First-principles data

HSE run on CdPbP2 in I-42d finished: formation energy = 0.06 eV atom⁻¹
GGA-PBEsol run on Hf3N in P6_322, neutral Va_{N} center, 24-atom cell, Hf-rich finished: defect formation energy = 0.26 eV
LDA run on thortveitite-type indium digermanate in C2/m, Y_{In} center, 1 in 6 (remark: doubtful: it includes the strain energy of another functional's geometry) finished: substitutional energy = -5.63 eV
r²SCAN run on Ni2La2GeSi in P-6m2, neutral Va_{Ge} center, 24-atom cell finished: density of electronic states g(E) within roughly 0.4 eV on either side of the Fermi level = 0.855 states/eV per atom